Calculations on VS₂ (space group I4̄2d) with r2SCAN yield a bulk modulus B0 of 12 GPa.
With r²SCAN+U, we obtain for Ti3O4 (space group P21/c) a magnetization M of 0.00 μB/atom.
Calculations on BiAl₃In₂Sb₄ (space group R3m) (wavelength: 980, thickness: 1000, diameter: 20, bias: 1, gap: HSE06, bands: hse06, electron mobility: 3200, hole mobility: 50) with a device simulation on DFT inputs (remark: with an input set by hand) yield a μe in the photodiode of 3200.0 cm²/(V s) and a μp in the photodiode of 50.0 cm²/(V s).
With HSE06, we obtain for SF₇B (space group P2₁3) a calculated band gap Eg of 7.47 eV.
With r²SCAN+U, we obtain for MoLaO₃ (space group R3̄) a formation energy of -2.77 eV per atom.
With Boltzmann equation in r²SCAN+rVV10, we obtain for Cd₈Te₇Se (space group F4̄3m) a κL,max/κL,min at room temperature (r2SCAN, BTE) of 1.00, a lowest directional κL at room temperature (r2SCAN, phonon BTE) of 3.76 W m-1 K-1, an average relative linewidth ⟨Γ/ω⟩ at room temperature from the r2SCAN phonon Boltzmann equation of 2.85 % and a κl,avg (300 K, phonon BTE, r2SCAN) of 3.76 W m-1 K-1.
Calculations on TlNaTe₂ (space group I4̄2d) with r²SCAN+rVV10 yield a magnetization M of 0.00 μB/atom.
Calculations on Ga₄ZnP₄S (space group Imm2) with r²SCAN+rVV10 yield a bulk modulus B0 of 87 GPa.
Calculations on AlHgSbTe (space group Pmm2) with HSE06 with spin-orbit coupling yield a conduction-band-edge spin splitting calculated with HSE06 of 44 meV, a linear spin-splitting coefficient at the conduction band minimum (HSE06) of 2.45 eV Å, a Rashba character of the spin texture around the conduction band minimum in HSE06 of 53 %, a single-axis share of the spin texture at the conduction band minimum in HSE06 of 100 %, a HSE06-calculated overall uniaxial share of spin polarisation at the conduction band edge of 100 % and a valley splitting at the valence band maximum (HSE06) of 0.000 meV.
With r²SCAN+rVV10, we obtain for IrTa₉Sb₂ (space group I4/mmm) a magnetization M of 0.00 μB/atom.
Calculations on RbTe₂ (space group I4/mmm) with r²SCAN+rVV10 yield a V/N of 39.8 A^3/atom.
Calculations on ZnSb₂ (space group P4₁2₁2) (temperature: 300) with r2SCAN yield a lattice thermal conductivity along [001] at room temperature obtained by solving the BTE with r2SCAN force constants of 5.14 W m-1 K-1.
With r2SCAN, we obtain for corundum-type Mg4Ta2O9 (space group P-3c1) a lattice contribution to the thermal conductivity along a at room temperature (Boltzmann transport, r2SCAN functional) of 7.54 W m-1 K-1, a BTE-calculated b-direction phonon thermal conductivity κph at room temperature in r2SCAN of 7.54 W m-1 K-1, a lattice thermal conductivity along [001] at room temperature obtained by solving the BTE with r2SCAN force constants of 8.45 W m-1 K-1, a r2SCAN BTE mean free path Λ50 at 50% thermal conductivity accumulation at room temperature of 70.0 nm, an average lattice thermal conductivity κL at room temperature without isotope scattering (Boltzmann transport equation, r2SCAN) of 7.92 W m-1 K-1 and a fractional four-phonon contribution to the inverse lifetime of heat-carrying phonons at room temperature from Boltzmann transport theory at the r2SCAN level of 3.6 %.
Calculations on Sn₂Mg₆Sr₃Si₃ (202̄3) (space group P6₃/m) with r2SCAN (remark: perhaps lowered by a distortion) yield a surface energy σ of 0.80 J/m^2.
With r2SCAN, we obtain for SrThAs2 (space group R-3m) a r2SCAN electronic dielectric constant of 11.26.
With r2SCAN, we obtain for InAuTi (space group R3m) a crystal density of 9.56 g/cm³ and an atomization energy per atom of 3.84 eV per atom.